hexagonal intermetallic ZrRhAu in P63/mmc / DFT (r2SCAN) / NN Zr–Rh separation: 2.71 Å / distance between nearest gold atoms: 2.73 Å
Sr2ScRh4As3 in P-4m2 / DFT (r2SCAN) / ε_2 at 0.5 eV excluding the intraband (Drude) term: 45 / ε_2 at 0.75 eV excluding the intraband (Drude) term: 47 / ε_2 at 1 eV excluding the intraband (Drude) term: 30 / ε_2 at 1.25 eV excluding the intraband (Drude) term: 17 / ε_2 at 1.5 eV excluding the intraband (Drude) term: 13 / ε_2 at 2 eV excluding the intraband (Drude) term: 12
LaTcSiN in P4/nmm / DFT (r2SCAN) / V_zz(La): -13.3 ×10²¹ V/m² / EFG asymmetry (La): 0.00 / absolute value of the nuclear quadrupole coupling constant of lanthanum: 66.2 MHz / highest La NQR frequency: 14.2 MHz / V_zz(Tc): 7.18 ×10²¹ V/m² / EFG asymmetry (Tc): 0.00
triclinic Ta2CrO5N in P1 / r2SCAN+U / NN Ta–N separation: 1.90 Å / NN Ta–O separation: 1.94 Å / NN Cr–O separation: 1.99 Å / NN Cr–N separation: 2.00 Å